DFT results

According to r²SCAN, LaY2Cu6 in P6/mmm has a CIELAB lightness L* of 84, a CIELAB a* of 9, a CIELAB b* of 21 and a CIELAB chroma of 22. At the r²SCAN level, Al2SiO in I-42d shows a CIELAB lightness L* of 75, a CIELAB a* of 1, a CIELAB b* of 0.00 and a CIELAB chroma of 1.